Formula; Symmetry; Method; Resistivity times mean free path along worst axis [×10⁻¹⁶ Ω m²]
monoclinic Ba3Ag2Sn4; #12; r²SCAN; 86.3
YAu6Zn6; P6/mmm; r²SCAN; 19.8
NdNiC2; Amm2; r²SCAN; 36.2
tetragonal Ag2AuGeSe4; #82; r2SCAN+rVV10; 30.4